HfIn₂Br₂I₄ in C2/m, -1.5% (100) biaxial strain
functional: PBEsol
orientationally averaged effective hole mass (harmonic average): 0.558 m_e
E(ε) − E(0): 1.680 meV per atom
average of the two in-plane principal stresses (tension taken as positive): -0.507 GPa

ordered K₂CuAs₀.₅Sb₀.₅ in Amm2, uniaxial [100] strain of -3%, laterally clamped
functional: PBEsol
remark: doubtful
orientationally averaged effective hole mass (harmonic average): 1.742 m_e